r2SCAN+rVV10 predicts that La2CuInSe4 (Cmcm) has an avg. Bader charge (La) of 1.81 e, an avg. Bader charge (Cu) of 0.33 e, an avg. Bader charge (In) of 0.68 e and an avg. Bader charge (Se) of -1.16 e.
DFT-r2SCAN gives TaCo (Pnma) an avg. Bader charge (Ta) of 1.06 e and an avg. Bader charge (Co) of -1.06 e.
DFT-r2SCAN gives Ca2Mn2Si2C (C2/m) an avg. Bader charge (Ca) of 1.39 e, an avg. Bader charge (Mn) of 0.42 e, an avg. Bader charge (Si) of -1.07 e and an avg. Bader charge (C) of -1.47 e.
r2SCAN+rVV10 gives TaSe2S (Cmcm) an avg. Bader charge (Ta) of 1.89 e, an avg. Bader charge (Se) of -0.57 e and an avg. Bader charge (S) of -0.74 e.
DFT-r2SCAN gives cubic double perovskite Sr2CdWO6 (Fm-3m) an avg. Bader charge (Sr) of 1.68 e, an avg. Bader charge (Cd) of 1.36 e, an avg. Bader charge (W) of 3.15 e and an avg. Bader charge (O) of -1.31 e.
DFT-r2SCAN gives TiSn(PO4)2 (P21/m) an avg. Bader charge (Ti) of 2.39 e, an avg. Bader charge (Sn) of 1.57 e, an avg. Bader charge (P) of 3.87 e and an avg. Bader charge (O) of -1.46 e.
DFT-r2SCAN gives TiV2O7 (Pa-3) an avg. Bader charge (Ti) of 2.43 e, an avg. Bader charge (V) of 2.32 e and an avg. Bader charge (O) of -1.01 e.
DFT-r2SCAN predicts that Zr2CBi (R3m) has an avg. Bader charge (Zr) of 1.58 e, an avg. Bader charge (C) of -2.23 e and an avg. Bader charge (Bi) of -0.93 e.
DFT-r2SCAN gives ScRh3B (Pm-3m) an avg. Bader charge (Sc) of 1.70 e, an avg. Bader charge (Rh) of -0.56 e and an avg. Bader charge (B) of 0.00 e.
DFT-r2SCAN gives NiPd2Zn3 (P-3m1) an avg. Bader charge (Ni) of -0.14 e, an avg. Bader charge (Pd) of -0.54 e and an avg. Bader charge (Zn) of 0.40 e.
DFT-r2SCAN predicts that ordered In0.75Al0.25 (R-3m) has an avg. Bader charge (In) of -0.05 e and an avg. Bader charge (Al) of 0.16 e.
DFT-r2SCAN gives Zr3TaFe4 (P4/mmm) an avg. Bader charge (Zr) of 1.24 e, an avg. Bader charge (Ta) of 0.79 e and an avg. Bader charge (Fe) of -1.12 e.
DFT-r2SCAN predicts that BYNO (Ba2YNbO6) (C2/m) has an avg. Bader charge (Ba) of 1.58 e, an avg. Bader charge (Y) of 2.21 e, an avg. Bader charge (Nb) of 2.87 e and an avg. Bader charge (O) of -1.37 e.
r2SCAN+rVV10 gives BiAuO3 (Pnma) an avg. Bader charge (Bi) of 1.94 e, an avg. Bader charge (Au) of 1.13 e and an avg. Bader charge (O) of -1.03 e.
DFT-r2SCAN gives Mg5InSn6 (Immm) an avg. Bader charge (Mg) of 1.47 e, an avg. Bader charge (In) of -0.21 e and an avg. Bader charge (Sn) of -1.19 e.
DFT-r2SCAN gives LiAg4Cl7 (Cm) an avg. Bader charge (Li) of 0.92 e, an avg. Bader charge (Ag) of 0.75 e and an avg. Bader charge (Cl) of -0.56 e.
r2SCAN+rVV10 gives Sr3Pd2Sb4 (C2/m) an avg. Bader charge (Sr) of 1.43 e, an avg. Bader charge (Pd) of -0.81 e and an avg. Bader charge (Sb) of -0.67 e.
DFT-r2SCAN gives TaNbMo2 (P4/mmm) an avg. Bader charge (Ta) of 0.51 e, an avg. Bader charge (Nb) of 0.62 e and an avg. Bader charge (Mo) of -0.56 e.
DFT-r2SCAN predicts that Fe2NiPt4Cu (P4mm) has an avg. Bader charge (Fe) of 0.80 e, an avg. Bader charge (Ni) of 0.45 e, an avg. Bader charge (Pt) of -0.60 e and an avg. Bader charge (Cu) of 0.37 e.
DFT-r2SCAN predicts that Hf4GeAs (P4/mcc) has an avg. Bader charge (Hf) of 0.79 e, an avg. Bader charge (Ge) of -1.62 e and an avg. Bader charge (As) of -1.54 e.
DFT-r2SCAN predicts that SrNiRhGe2 (I-4m2) has an avg. Bader charge (Sr) of 1.39 e, an avg. Bader charge (Ni) of -0.16 e, an avg. Bader charge (Rh) of -0.69 e and an avg. Bader charge (Ge) of -0.27 e.
DFT-r2SCAN predicts that TaGeSi (P3212) has an avg. Bader charge (Ta) of 1.00 e, an avg. Bader charge (Ge) of -0.54 e and an avg. Bader charge (Si) of -0.46 e.
DFT-r2SCAN gives La2Co3ZnGe4 (P-4m2) an avg. Bader charge (La) of 1.51 e, an avg. Bader charge (Co) of -0.31 e, an avg. Bader charge (Zn) of 0.03 e and an avg. Bader charge (Ge) of -0.53 e.
DFT-r2SCAN predicts that WFeRhIr (I-4m2) has an avg. Bader charge (W) of 1.01 e, an avg. Bader charge (Fe) of 0.50 e, an avg. Bader charge (Rh) of -0.54 e and an avg. Bader charge (Ir) of -0.97 e.
DFT-r2SCAN gives Ca5Pd2Ga (I4/mcm) an avg. Bader charge (Ca) of 1.27 e, an avg. Bader charge (Pd) of -1.84 e and an avg. Bader charge (Ga) of -2.67 e.
DFT-r2SCAN gives CaAu4Al (Cmcm) an avg. Bader charge (Ca) of 1.46 e, an avg. Bader charge (Au) of -0.84 e and an avg. Bader charge (Al) of 1.91 e.
DFT-r2SCAN predicts that ScAu2In (P4/mmm) has an avg. Bader charge (Sc) of 1.67 e, an avg. Bader charge (Au) of -1.07 e and an avg. Bader charge (In) of 0.47 e.
DFT-r2SCAN predicts that Ni2GeP (Pnma) has an avg. Bader charge (Ni) of 0.02 e, an avg. Bader charge (Ge) of 0.22 e and an avg. Bader charge (P) of -0.25 e.
DFT-r2SCAN gives double perovskite Gd2ZnTiO6 an avg. Bader charge (Gd) of 2.17 e, an avg. Bader charge (Zn) of 1.36 e, an avg. Bader charge (Ti) of 2.31 e and an avg. Bader charge (O) of -1.33 e.
r2SCAN+U predicts that HgMnF6 (R-3) has an avg. Bader charge (Hg) of 1.45 e, an avg. Bader charge (Mn) of 2.28 e and an avg. Bader charge (F) of -0.62 e.
DFT-r2SCAN gives Zr2Zn2InGa (P-6m2) an avg. Bader charge (Zr) of 1.24 e, an avg. Bader charge (Zn) of -0.49 e, an avg. Bader charge (In) of -0.72 e and an avg. Bader charge (Ga) of -0.78 e.
DFT-r2SCAN gives Ni3Cu4Zn (C2/m) an avg. Bader charge (Ni) of -0.09 e, an avg. Bader charge (Cu) of 0.01 e and an avg. Bader charge (Zn) of 0.23 e.